According to DD-PBE0, nitrogen incorporated in place of oxygen in an amorphous In-Ga-O network (In-to-Ga ratio of 1 to 2) (O site originally coordinated by three Ga atoms at 1.87, 1.88 and 2.04 Å) (remark: a learned potential made the glass; not checked against measurements, and a related check on crystals missed; a single hole may be bound too weakly; one site in one model) has a transition level ε(+1/0) measured down from the CBM of 1.26 eV, a transition level ε(0/-1) measured down from the CBM of 1.28 eV, a transition level ε(+1/0) measured from the VBM of 2.74 eV and a transition level ε(0/-1) measured from the VBM of 2.72 eV.

According to HISS, a-InGaZnO₄ with interstitial O (at a site where it rests at charge 0 as a peroxide ion, with O bonded to In at 2.12 Å, In at 2.16 Å, and O bonded to In at 2.11 Å) (remark: a learned potential made the glass; not checked against measurements, and a related check on crystals missed; one site in one model) has a transition level ε(0/-2) measured down from the CBM of 1.54 eV and a transition level ε(0/-2) measured from the VBM of 1.91 eV.

At the HSE06 (relaxed in HSE06) level, amorphous indium gallium oxide (In:Ga = 1:1 in atomic ratio) with interstitial oxygen (site whose q = 0 relaxed structure is a peroxide, cation distances 1.93 Å (Ga) and 1.94 Å (Ga) for one O, 1.98 Å (Ga) and 2.15 Å (In) for the other) (remark: a learned potential made the glass; not checked against measurements, and a related check on crystals missed; one site in one model; includes a lasting rearrangement of the glass) shows a transition level ε(0/-1) measured down from the CBM of 1.23 eV, a transition level ε(-1/-2) measured down from the CBM of 1.48 eV, a transition level ε(0/-2) measured from the VBM of 1.48 eV, a transition level ε(0/-1) measured from the VBM of 1.60 eV and a transition level ε(-1/-2) measured from the VBM of 1.36 eV.

According to r²SCAN+rVV10, carbon ad-atom on a free-standing single sheet of hexagonal BN (remark: the conduction band edge is a weakly bound state; such values missed their lab check) has a transition level ε(+1/0) measured down from the CBM of 4.98 eV, a transition level ε(0/-1) measured down from the CBM of 2.31 eV and a transition level ε(-1/-2) measured down from the CBM of 0.06 eV.